Calculated properties

With DFT (r2SCAN), we obtain for TiCu2Zn (P4/mmm) a formation energy from the elements of -0.1 eV atom⁻¹.
Calculations on AgCo$_{5}$Al$_{6}$ (No. 65) with SevenNet-l3i5 (machine-learned potential) yield a formation energy from the elements of -0.5 eV atom⁻¹.
Calculations on Au$_{4}$GeSb$_{3}$ (No. 221) with GAM yield a formation energy from the elements of 0.2 eV atom⁻¹.
Calculations on Hf$_{2}$NiSi$_{3}$ (No. 69) with DFT-PBEsol yield a formation energy from the elements of -0.7 eV atom⁻¹.
With DFT-PBEsol, we obtain for IrAlO$_{4}$ (No. 109) a formation energy from the elements of -1.8 eV atom⁻¹.
Calculations on Au2Sn (Fm-3m) with OFR2 yield a formation energy from the elements of 0.0 eV atom⁻¹.
With MACE-MPA-0 (machine-learned potential), we obtain for Li3MgO (Pm-3m) a formation energy from the elements of -0.9 eV atom⁻¹.
With RPA@r2SCAN, we obtain for Zr$_{2}$CrAu (No. 123) a formation energy from the elements of -0.2 eV atom⁻¹.
With SOGGA, we obtain for NbFeGa5 (P4/mmm) a formation energy from the elements of -0.3 eV atom⁻¹.
Calculations on CdPb$_{7}$Te$_{8}$ (No. 160) with DFT (r2SCAN) yield a formation energy from the elements of -0.3 eV atom⁻¹.
Calculations on La$_{3}$Al$_{2}$In$_{4}$ (No. 12) with AM05 (remark: doubtful: it includes the strain energy of another functional's geometry) yield a formation energy from the elements of -0.5 eV atom⁻¹.
With DFT-PBEsol, we obtain for Mg$_{6}$MnAs$_{2}$ (No. 189) (P-62m ordering, 42% unlike pairs) (remark: not the ground state) a formation energy from the elements of -0.1 eV atom⁻¹.
With DFT (r2SCAN), we obtain for Be$_{4}$CdTe$_{5}$ (No. 156) a formation energy from the elements of -0.4 eV atom⁻¹.
Calculations on SrZnYTaO$_{6}$ (No. 216) with DFT (r2SCAN) yield a formation energy from the elements of -2.9 eV atom⁻¹.
Calculations on HfSn$_{3}$S$_{6}$Se$_{2}$ (No. 156) with TM (remark: doubtful: it includes the strain energy of another functional's geometry) yield a formation energy from the elements of -0.8 eV atom⁻¹.
Calculations on BeZnTe$_{2}$ (No. 6) (Pm ordering, 50% unlike pairs) with AM05 (remark: doubtful: it includes the strain energy of another functional's geometry) yield a formation energy from the elements of -0.3 eV atom⁻¹.
With PBEsol+D3(BJ), we obtain for MgHg$_{3}$Se$_{3}$Te (No. 38) (remark: doubtful: it includes the strain energy of another functional's geometry) a formation energy from the elements of -0.4 eV atom⁻¹.
With DFT-PBEsol, we obtain for ScHf$_{2}$Fe$_{9}$ (No. 166) a formation energy from the elements of -0.2 eV atom⁻¹.
Calculations on SnHgNa$_{2}$SSe$_{3}$ (Cm, #8) with DFT (LDA) (remark: doubtful: it includes the strain energy of another functional's geometry) yield a formation energy from the elements of -0.6 eV atom⁻¹.
Calculations on InGa$_{2}$Al$_{2}$P$_{5}$ (No. 21) with DFT-PBEsol (remark: doubtful: it relaxed to a cell whose proportions differ from the given one's by over 8%) yield a formation energy from the elements of -0.4 eV atom⁻¹.
With PET-OMat-S (machine-learned potential), we obtain for Ru$_{3}$Co$_{2}$Al$_{5}$ (No. 166) a formation energy from the elements of -0.6 eV atom⁻¹.
With DFT-PBEsol, we obtain for Cd$_{4}$ZnS$_{4}$Se (No. 160) a formation energy from the elements of -0.6 eV atom⁻¹.
Calculations on Ba$_{2}$TcO$_{4}$ (No. 139) with MACE-MPA-0 (machine-learned potential) yield a formation energy from the elements of -2.3 eV atom⁻¹.
With hybrid DFT (HSE06), we obtain for MoCu (Pm-3m) (remark: doubtful: it includes the strain energy of another functional's geometry) a formation energy from the elements of 0.7 eV atom⁻¹.
Calculations on tin(II) selenide (No. 44) with DFT (LDA) (remark: doubtful: it includes the strain energy of another functional's geometry) yield a formation energy from the elements of -0.4 eV atom⁻¹. As measured, SnSe (Pnma) has a formation enthalpy of -88.7 kJ/mol, or -0.46 eV/atom (298.15 K).
With WC, we obtain for CsRbLi4As2 (Pmm2) a formation energy from the elements of -0.6 eV atom⁻¹.
Calculations on NaCuSe (No. 194) with vdW-DF3-opt2 yield a formation energy from the elements of -0.6 eV atom⁻¹.
Calculations on Au$_{3}$Li$_{7}$ (No. 12) with mBEEF (remark: doubtful: it includes the strain energy of another functional's geometry) yield a formation energy from the elements of -0.5 eV atom⁻¹.
Calculations on Ni6GaAl5 (Cmmm) with DFT (r2SCAN) yield a formation energy from the elements of -0.6 eV atom⁻¹.
With DFT-PBEsol, we obtain for Zn$_{3}$CdHfO$_{6}$ (No. 160) a formation energy from the elements of -1.7 eV atom⁻¹.
Calculations on PuRu$_{3}$C (No. 221) with DFT-PBEsol yield a formation energy from the elements of -0.1 eV atom⁻¹.
With DFT (LDA), we obtain for Sb$_{4}$AlP$_{5}$ (No. 119) (remark: doubtful: it includes the strain energy of another functional's geometry) a formation energy from the elements of 0.3 eV atom⁻¹.